Simulation summary

BaGe3Se4 [Pm] / DFT (PBEsol) / lattice parameter a 4.380 Å / b lattice parameter 4.025 Å / unit-cell edge length c 11.43 Å / calculated density 5.531 g/cm3 / average distance from each atom to its closest neighbor 2.601 Å / mean nearest-neighbour distance of Se 2.530 Å
SrPt3P [C2/m], La-on-Sr substitution (La_Sr), 1 of 6 replaced / DFT (PBEsol) / substitution energy -1.1 eV